Calculated properties

TbMnSi2 (Cmcm) by r2SCAN → heat of formation -0.66 eV atom⁻¹
AlAsSeZn (No. 160) by r2SCAN → heat of formation -0.74 eV atom⁻¹
In2Nb2O7 (No. 1) by r2SCAN → heat of formation -2.23 eV atom⁻¹
MgCdZn2S4 (I-42m) by r2SCAN → heat of formation -1.09 eV atom⁻¹